TaPtIn in F4̄3m, cubic
functional: DFT-PBEsol
frequency of the lowest Γ-point optical mode (negative values denote imaginary frequencies): 152.3 cm-1
ne − no: 0.000

ScAgZn₂ in F4̄3m, cubic
functional: HISS
bulk modulus K: 89 GPa

Ti₃Mn in Immm, orthorhombic
functional: r²SCAN+rVV10
DOS within ~0.2 eV of EF: 0.711 states/eV per atom
mean carrier speed at the Fermi energy: 3.105 10⁵ m/s

W₂RuPt in P4/mmm, tetragonal
functional: hybrid DFT (HSE06)
formation energy per atom: -0.19 eV atom⁻¹

KGeSb in P3m1
functional: hybrid DFT (HSE06)
average electron effective mass: 0.08 mₑ

Zn₄NiAu in P4/mmm, tetragonal
functional: PBEsol+DMFT
maximum long-time d-shell magnetic moment in the paramagnetic phase: 0.036 μB
maximum short-time (τ = 0) d-shell moment: 0.864 μB
mass enhancement factor: 1.093

Au2PdSn in I-4m2
functional: WC
DOS within ~0.2 eV of EF: 0.455 states/eV per atom
mean carrier speed at the Fermi energy: 6.842 10⁵ m/s

MoRhAl in I4mm, tetragonal
functional: DFT (r2SCAN)
basal-plane ρλ: 12.96 10⁻¹⁶ Ω m²
(ρλ)_c: 28.86 10⁻¹⁶ Ω m²

bcc V, -0.75% uniaxial strain along [111]
functional: DFT (LDA)
(ρλ)_c: 3.436 10⁻¹⁶ Ω m²

TaCu₃ in P4/mmm, tetragonal, on the lattice of FeCu3
functional: DFT (LDA)
DOS within ~0.4 eV of EF: 1.303 states/eV per atom

HfNbSi₂C₄ in P3m1, trigonal
functional: hybrid DFT (HSE06)
average volume per atom: 12.6 A^3/atom

BaMgOPo in P63mc
functional: DFT-PBEsol
average volume per atom: 27.7 A^3/atom